Simulation summary

La-doped wurtzite AlN with La on 33.3% of cation sites, cell and ions relaxed to zero stress, single Al32La16N48 SQS cell by PBEsol (remark: not checked against measurements) -> a 3.377 Å, c-axis lattice parameter 5.388 Å
gamma-ZrH by rev-vdW-DF2 (remark: not checked against measurements) -> ΔH_f(298 K) from Zr(s) and H2(g, 1 bar), harmonic approximation -0.420 eV atom⁻¹